First-principles data

According to r2SCAN, a Zn atom (with a share of the trapped electrons; neighbours O at 1.93, 1.98 and 1.99 Å; nearest metal Ga at 2.47 Å; 1.51 Å from the defect) at an O vacancy (charge 0; the missing O was bonded to 1 Ga and 2 Zn; nearest metals Ga at 1.5 Å, Zn at 1.5 Å, Zn at 2.1 Å, Ga at 3.2 Å and Zn at 3.4 Å) in amorphous Ga-Zn-O with Ga:Zn = 1:2 (remark: not checked against measurements; a learned potential made the glass; with the core hole its sign may differ) has an initial-state Zn 1s core-level binding energy shift relative to the Zn average in the defect-free film of 0.81 eV and a ΔE_B(Zn 1s, initial state) with respect to the same site in the defect-free cell of 1.10 eV.
At the r2SCAN level, a Zn atom (bonded to 5 O; to 4 O without the defect; 2.19 Å from the defect) at an O vacancy (charge +2; the missing O was bonded to 1 In and 2 Zn; nearest metals Zn at 2.2 Å, In at 2.2 Å, Zn at 2.2 Å, Zn at 2.5 Å and Zn at 2.8 Å) in amorphous In-Zn-O with In:Zn = 1:3 (remark: not checked against measurements; a learned potential made the glass; without the cell's charged background, about 0.2 eV higher per unit of positive charge; with the core hole its sign may differ) shows an initial-state Zn 1s core-level binding energy shift relative to the Zn average in the defect-free film of 0.57 eV and a ΔE_B(Zn 1s, initial state) with respect to the same site in the defect-free cell of 0.30 eV.
According to r2SCAN, a Zn atom (bonded to 4 O; 2.41 Å from the defect) at interstitial H (charge -1; as a hydroxyl; nearest metals Zn at 2.4 Å, Zn at 2.4 Å, Zn at 2.5 Å, Zn at 2.6 Å and Ga at 2.7 Å) in amorphous Ga-Zn-O with Ga:Zn = 1:1 (remark: not checked against measurements; a learned potential made the glass; metals trap two of the electrons; includes a lasting rearrangement of the glass; without the cell's charged background, about 0.2 eV higher per unit of positive charge; with the core hole its sign may differ) has an initial-state Zn 1s core-level binding energy shift relative to the Zn average in the defect-free film of -0.20 eV and a ΔE_B(Zn 1s, initial state) with respect to the same site in the defect-free cell of -0.01 eV.
At the r2SCAN level, a Zn atom (bonded to 4 O; 3.71 Å from the defect) at an O vacancy with one H 2.4 Å away (charge -1; as H on metal; the missing O was bonded to 2 In, 1 Ga and 1 Zn; the metals nearest to the vacant site are In at 1.5 Å, In at 1.8 Å, Zn at 2.6 Å, Ga at 2.9 Å and Zn at 3.7 Å) in amorphous In-Ga-Zn-O (In:Ga:Zn = 5:1:3) (remark: not checked against measurements; a learned potential made the glass; it may ionize in a larger cell; metals trap two of the electrons, and in HSE06 such forms are almost never as stable as charge +1; without the cell's charged background, about 0.2 eV higher per unit of positive charge; with the core hole its sign may differ) shows an initial-state Zn 1s core-level binding energy shift relative to the Zn average in the defect-free film of -0.10 eV and a ΔE_B(Zn 1s, initial state) with respect to the same site in the defect-free cell of -0.19 eV.
According to r2SCAN, a Zn atom (bonded to 5 O; 3.89 Å from the defect) at interstitial H (charge -1; as H on metal; nearest metals Zn at 1.8 Å, In at 1.9 Å, Zn at 2.3 Å, Zn at 2.9 Å and In at 3.5 Å) in amorphous In-Zn-O with In:Zn = 2:1 (remark: not checked against measurements; a learned potential made the glass; usually not the lowest form at this charge; without the cell's charged background, about 0.2 eV higher per unit of positive charge; with the core hole its sign may differ) has an initial-state Zn 1s core-level binding energy shift relative to the Zn average in the defect-free film of -0.46 eV and a ΔE_B(Zn 1s, initial state) with respect to the same site in the defect-free cell of -0.07 eV.
According to r2SCAN, a Zn atom (bonded to 4 O; 3.68 Å from the defect) at an O vacancy (charge +2; the missing O was bonded to 2 In and 1 Ga; nearest metals In at 2.2 Å, Ga at 2.8 Å, In at 3.0 Å, Zn at 3.2 Å and Ga at 3.3 Å) in amorphous In-Ga-Zn-O (In:Ga:Zn = 1:3:2) (remark: not checked against measurements; a learned potential made the glass; without the cell's charged background, about 0.2 eV higher per unit of positive charge; with the core hole its sign may differ) has an initial-state Zn 1s core-level binding energy shift relative to the Zn average in the defect-free film of 0.07 eV and a ΔE_B(Zn 1s, initial state) with respect to the same site in the defect-free cell of 0.05 eV.
According to r2SCAN, a Zn atom (neighbours O at 1.89, 1.91, 1.92 and 2.05 Å; nearest metal Ga at 2.78 Å) in amorphous Ga-Zn oxide (Ga:Zn = 2:1) (defect-free, quenched sample 5) (remark: not checked against measurements; a learned potential made the glass) has an initial-state Zn 1s core-level binding energy shift relative to the Zn average in the defect-free film of -0.17 eV.
According to r2SCAN, a Zn atom (bonded to 4 O; to 5 O without the defect; 2.56 Å from the defect) at an O vacancy (charge +2; the missing O was bonded to 1 In, 1 Ga and 2 Zn; nearest metals Zn at 2.6 Å, In at 2.6 Å, Ga at 2.7 Å, Zn at 2.8 Å and Ga at 3.2 Å) in amorphous In-Ga-Zn-O (In:Ga:Zn = 1:1:4) (remark: not checked against measurements; a learned potential made the glass; without the cell's charged background, about 0.2 eV higher per unit of positive charge; with the core hole its sign may differ) has an initial-state Zn 1s core-level binding energy shift relative to the Zn average in the defect-free film of 0.52 eV and a ΔE_B(Zn 1s, initial state) with respect to the same site in the defect-free cell of 0.36 eV.
According to r2SCAN, a Zn atom (bonded to 4 O and 1 H; to 4 O without the defect; 2.05 Å from the defect) at an O vacancy holding one H (charge -1; as H on metal; the missing O was bonded to 1 In and 3 Zn; nearest metals Zn at 1.7 Å, Zn at 1.9 Å, In at 2.0 Å, Zn at 2.1 Å and Zn at 3.3 Å) in amorphous In-Ga-Zn-O (In:Ga:Zn = 3:1:2) (remark: not checked against measurements; a learned potential made the glass; it may ionize in a larger cell; metals trap two of the electrons, and in HSE06 such forms are almost never as stable as charge +1; without the cell's charged background, about 0.2 eV higher per unit of positive charge; with the core hole its sign may differ) has an initial-state Zn 1s core-level binding energy shift relative to the Zn average in the defect-free film of 0.21 eV and a ΔE_B(Zn 1s, initial state) with respect to the same site in the defect-free cell of 0.10 eV.
According to r2SCAN, a Zn atom (bonded to 4 O; 2.72 Å from the defect) at an O vacancy holding two H (charge 0; as two H on metals; the missing O was bonded to 2 In and 2 Zn; nearest metals Zn at 1.9 Å, In at 2.2 Å, In at 2.5 Å, Zn at 2.7 Å and Zn at 3.6 Å) in amorphous In-Zn-O with In:Zn = 1:5 (remark: not checked against measurements; a learned potential made the glass; with the core hole its sign may differ) has an initial-state Zn 1s core-level binding energy shift relative to the Zn average in the defect-free film of -0.12 eV and a ΔE_B(Zn 1s, initial state) with respect to the same site in the defect-free cell of -0.21 eV.
According to r2SCAN, a Zn atom (bonded to 4 O; 2.25 Å from the defect) at an O vacancy with one H 3.4 Å away (charge -1; as H on metal; the missing O was bonded to 2 In, 1 Ga and 1 Zn; the metals nearest to the vacant site are In at 1.9 Å, In at 1.9 Å, In at 2.5 Å, Zn at 2.5 Å and Ga at 3.3 Å) in amorphous In-Ga-Zn oxide (In:Ga:Zn = 3:1:1) (remark: not checked against measurements; a learned potential made the glass; metals trap two of the electrons, and in HSE06 such forms are almost never as stable as charge +1; without the cell's charged background, about 0.2 eV higher per unit of positive charge; with the core hole its sign may differ) has an initial-state Zn 1s core-level binding energy shift relative to the Zn average in the defect-free film of -0.39 eV and a ΔE_B(Zn 1s, initial state) with respect to the same site in the defect-free cell of 0.11 eV.
According to r2SCAN, a Zn atom (bonded to 4 O; 2.45 Å from the defect) at interstitial H (charge -1; as a hydroxyl; nearest metals Zn at 2.4 Å, Zn at 2.5 Å, Ga at 2.5 Å, In at 2.8 Å and Ga at 3.0 Å) in amorphous In-Ga-Zn oxide (In:Ga:Zn = 2:1:3) (remark: not checked against measurements; a learned potential made the glass; metals trap two of the electrons, and in HSE06 such forms are almost never as stable as charge +1; includes a lasting rearrangement of the glass; without the cell's charged background, about 0.2 eV higher per unit of positive charge; with the core hole its sign may differ) has an initial-state Zn 1s core-level binding energy shift relative to the Zn average in the defect-free film of 0.23 eV and a ΔE_B(Zn 1s, initial state) with respect to the same site in the defect-free cell of -0.08 eV.
According to r2SCAN, a Zn atom (bonded to 3 O and 1 H; to 5 O without the defect; 1.68 Å from the defect) at an O vacancy holding two H (charge 0; as two H on metals; the missing O was bonded to 1 Ga and 3 Zn; nearest metals Ga at 1.6 Å, Zn at 2.1 Å, Zn at 2.2 Å, Zn at 3.0 Å and Zn at 3.5 Å) in amorphous Ga-Zn-O with Ga:Zn = 1:5 (remark: not checked against measurements; a learned potential made the glass; includes a lasting rearrangement of the glass; with the core hole its sign may differ) has an initial-state Zn 1s core-level binding energy shift relative to the Zn average in the defect-free film of -0.05 eV and a ΔE_B(Zn 1s, initial state) with respect to the same site in the defect-free cell of 0.01 eV.
According to r2SCAN, a Zn atom (bonded to 3 O; to 4 O without the defect; 2.43 Å from the defect) at an O vacancy holding one H (charge +1; as H on metal; the missing O was bonded to 5 Zn; nearest metals Zn at 1.9 Å, Zn at 2.0 Å, Zn at 2.1 Å, Zn at 2.4 Å and Zn at 2.5 Å) in amorphous In-Zn-O with In:Zn = 1:2 (remark: not checked against measurements; a learned potential made the glass; without the cell's charged background, about 0.2 eV higher per unit of positive charge; with the core hole its sign may differ) has an initial-state Zn 1s core-level binding energy shift relative to the Zn average in the defect-free film of 0.66 eV and a ΔE_B(Zn 1s, initial state) with respect to the same site in the defect-free cell of 0.41 eV.
According to r2SCAN, a Zn atom (neighbours O at 1.98, 1.98, 1.99, 2.05 and 2.29 Å; nearest metal Ga at 2.93 Å) in amorphous In-Ga-Zn-O (In:Ga:Zn = 3:2:1) (sample 5, generated by quenching, no defect introduced) (remark: not checked against measurements; a learned potential made the glass) has an initial-state Zn 1s core-level binding energy shift relative to the Zn average in the defect-free film of -0.18 eV.
According to r2SCAN, a Zn atom (bonded to 4 O; 3.25 Å from the defect) at an O vacancy holding two H (charge 0; as two H on metals; the missing O was bonded to 3 In and 1 Ga; nearest metals Ga at 1.9 Å, In at 2.3 Å, In at 2.4 Å, In at 2.8 Å and Zn at 3.3 Å) in amorphous InGaZnO4 of low density (5.53 g/cm³) (remark: not checked against measurements; a learned potential made the glass; includes a lasting rearrangement of the glass; with the core hole its sign may differ) has an initial-state Zn 1s core-level binding energy shift relative to the Zn average in the defect-free film of -0.07 eV and a ΔE_B(Zn 1s, initial state) with respect to the same site in the defect-free cell of -0.61 eV.
At the r2SCAN level, a Zn atom (bonded to 4 O; 2.46 Å from the defect) at interstitial H (charge +1; as a hydroxyl; nearest metals Zn at 2.5 Å, Ga at 2.6 Å, In at 2.6 Å, In at 2.7 Å and In at 2.7 Å) in amorphous In-Ga-Zn-O (In:Ga:Zn = 2:3:1) (remark: not checked against measurements; a learned potential made the glass; without the cell's charged background, about 0.2 eV higher per unit of positive charge; with the core hole its sign may differ) shows an initial-state Zn 1s core-level binding energy shift relative to the Zn average in the defect-free film of 0.35 eV and a ΔE_B(Zn 1s, initial state) with respect to the same site in the defect-free cell of 0.14 eV.
According to r2SCAN, a Zn atom (bonded to 4 O; 3.92 Å from the defect) at an O vacancy with one H 2.5 Å away (charge -1; as H on metal; the missing O was bonded to 2 In and 1 Ga; the metals nearest to the vacant site are In at 1.4 Å, Ga at 1.6 Å, In at 2.2 Å, In at 3.2 Å and In at 3.5 Å) in amorphous In-Ga-Zn-O (In:Ga:Zn = 10:1:1) (remark: not checked against measurements; a learned potential made the glass; metals trap two of the electrons, and in HSE06 such forms are almost never as stable as charge +1; without the cell's charged background, about 0.2 eV higher per unit of positive charge; with the core hole its sign may differ) has an initial-state Zn 1s core-level binding energy shift relative to the Zn average in the defect-free film of -0.04 eV and a ΔE_B(Zn 1s, initial state) with respect to the same site in the defect-free cell of 0.03 eV.
At the r2SCAN level, a Zn atom (bonded to 4 O; 3.67 Å from the defect) at an O vacancy holding two H (charge 0; as two H on metals; the missing O was bonded to 4 Zn; nearest metals Zn at 1.8 Å, Zn at 2.1 Å, Zn at 2.4 Å, Zn at 2.8 Å and Ga at 3.4 Å) in amorphous In-Ga-Zn-O (In:Ga:Zn = 1:3:6) (remark: not checked against measurements; a learned potential made the glass; with the core hole its sign may differ) shows an initial-state Zn 1s core-level binding energy shift relative to the Zn average in the defect-free film of 0.21 eV and a ΔE_B(Zn 1s, initial state) with respect to the same site in the defect-free cell of 0.14 eV.
At the r2SCAN level, a Zn atom (bonded to 4 O; 2.45 Å from the defect) at an O vacancy (charge +2; the missing O was bonded to 1 In and 3 Zn; nearest metals Zn at 1.9 Å, Zn at 2.4 Å, Zn at 2.4 Å, In at 2.6 Å and Zn at 3.1 Å) in amorphous In-Ga-Zn-O (In:Ga:Zn = 2:1:2) (remark: not checked against measurements; a learned potential made the glass; without the cell's charged background, about 0.2 eV higher per unit of positive charge; with the core hole its sign may differ) shows an initial-state Zn 1s core-level binding energy shift relative to the Zn average in the defect-free film of 0.34 eV and a ΔE_B(Zn 1s, initial state) with respect to the same site in the defect-free cell of 0.16 eV.
According to r2SCAN, a Zn atom (bonded to 4 O; 3.71 Å from the defect) at interstitial H (charge -1; as H on metal; nearest metals Ga at 1.6 Å, Ga at 1.6 Å, Ga at 2.5 Å, Ga at 3.1 Å and Ga at 3.3 Å) in amorphous In-Ga-Zn oxide (In:Ga:Zn = 1:4:1) (remark: not checked against measurements; a learned potential made the glass; usually not the lowest form at this charge; includes a lasting rearrangement of the glass; without the cell's charged background, about 0.2 eV higher per unit of positive charge; with the core hole its sign may differ) has an initial-state Zn 1s core-level binding energy shift relative to the Zn average in the defect-free film of 0.34 eV and a ΔE_B(Zn 1s, initial state) with respect to the same site in the defect-free cell of 0.06 eV.
According to r2SCAN, a Zn atom (bonded to 4 O; 2.91 Å from the defect) at interstitial H (charge -1; as a hydroxyl; nearest metals Zn at 2.5 Å, Ga at 2.5 Å, Ga at 2.6 Å, Ga at 2.6 Å and Ga at 2.8 Å) in amorphous Ga-Zn-O with Ga:Zn = 5:1 (remark: not checked against measurements; a learned potential made the glass; metals trap two of the electrons; without the cell's charged background, about 0.2 eV higher per unit of positive charge; with the core hole its sign may differ) has an initial-state Zn 1s core-level binding energy shift relative to the Zn average in the defect-free film of 0.57 eV and a ΔE_B(Zn 1s, initial state) with respect to the same site in the defect-free cell of 0.70 eV.
According to r2SCAN, a Zn atom (neighbours O at 1.82, 1.90 and 1.93 Å; nearest metal In at 3.02 Å; 2.03 Å from the defect) at an O vacancy (charge +2; the missing O was bonded to 1 In and 2 Zn; nearest metals Zn at 2.0 Å, In at 2.1 Å, Zn at 2.4 Å, Zn at 3.4 Å and Zn at 3.4 Å) in amorphous In-Zn-O with In:Zn = 1:1 (remark: not checked against measurements; a learned potential made the glass; includes a lasting rearrangement of the glass; without the cell's charged background, about 0.2 eV higher per unit of positive charge; with the core hole its sign may differ) has an initial-state Zn 1s core-level binding energy shift relative to the Zn average in the defect-free film of 1.10 eV and a ΔE_B(Zn 1s, initial state) with respect to the same site in the defect-free cell of 0.99 eV.
According to r2SCAN, a Zn atom (neighbours O at 1.92, 2.06 and 2.13 Å; H at 1.56 Å; nearest metal Ga at 2.93 Å; 1.56 Å from the defect) at interstitial H (charge -1; as H on metal; nearest metals Zn at 1.6 Å, In at 2.4 Å, Ga at 2.9 Å, In at 3.0 Å and In at 3.0 Å) in amorphous In-Ga-Zn-O (In:Ga:Zn = 4:1:1) (remark: not checked against measurements; a learned potential made the glass; usually not the lowest form at this charge; without the cell's charged background, about 0.2 eV higher per unit of positive charge; with the core hole its sign may differ) has an initial-state Zn 1s core-level binding energy shift relative to the Zn average in the defect-free film of 0.28 eV and a ΔE_B(Zn 1s, initial state) with respect to the same site in the defect-free cell of 0.25 eV.
According to r2SCAN, a Zn atom (bonded to 4 O; 3.48 Å from the defect) at an O vacancy holding one H (charge -1; as H on metal; the missing O was bonded to 3 In; nearest metals In at 1.9 Å, In at 2.0 Å, In at 3.4 Å, In at 3.5 Å and Zn at 3.5 Å) in amorphous In-Zn-O with In:Zn = 5:1 (remark: not checked against measurements; a learned potential made the glass; it may ionize in a larger cell; metals trap two of the electrons, and in HSE06 such forms are almost never as stable as charge +1; without the cell's charged background, about 0.2 eV higher per unit of positive charge; with the core hole its sign may differ) has an initial-state Zn 1s core-level binding energy shift relative to the Zn average in the defect-free film of -0.28 eV and a ΔE_B(Zn 1s, initial state) with respect to the same site in the defect-free cell of -0.31 eV.
At the r2SCAN level, a Zn atom (bonded to 4 O; 2.52 Å from the defect) at an O vacancy holding two H (charge +2; as one H on metal and a hydroxyl; the missing O was bonded to 1 In, 1 Ga and 2 Zn; nearest metals Zn at 2.0 Å, Zn at 2.0 Å, In at 2.2 Å, Ga at 2.4 Å and Zn at 3.4 Å) in amorphous In-Ga-Zn-O (In:Ga:Zn = 1:1:2) (remark: not checked against measurements; a learned potential made the glass; without the cell's charged background, about 0.2 eV higher per unit of positive charge; with the core hole its sign may differ) shows an initial-state Zn 1s core-level binding energy shift relative to the Zn average in the defect-free film of -0.14 eV and a ΔE_B(Zn 1s, initial state) with respect to the same site in the defect-free cell of 0.44 eV.